GW (G0W0 from r2SCAN) run on RbPbCl3 (R-3) finished: calculated Eg = 5.83 eV
BEEF-vdW run on W3BC3 (Imm2) finished: ΔEf = 0.75 eV/atom
DFT-LDA run on Ni3AuSn3 (Cm) (remark: doubtful: it includes the strain energy of another functional's geometry) finished: ΔEf = -0.21 eV/atom
DFT-LDA run on KTlBr2 (R-3m) finished: lowest Γ-point phonon frequency excluding acoustic modes (imaginary reported as negative) = 56.64 cm^-1
DFT (r2SCAN) run on Hf8V (I4/mmm), using the Nb8V cell parameters finished: N(E) within ~0.2 eV of EF = 1.333 states/eV per atom
DFT (PBEsol) run on Na2SeO4 (Cmcm), uniaxially strained by +0.75% along [010] finished: directionally averaged hole effective mass (harmonic mean) = 3.253 m_0, strain energy = 0.087 meV atom⁻¹, axial stress under uniaxial loading (tensile positive) = 0.465 GPa
DFT (PBEsol) run on ZrWCrC (P-6m2) finished: atomic volume = 13.4 Å^3/atom
DFT (PBEsol) run on BaAu2SnTe3Se (P1) finished: ΔEf = -0.54 eV/atom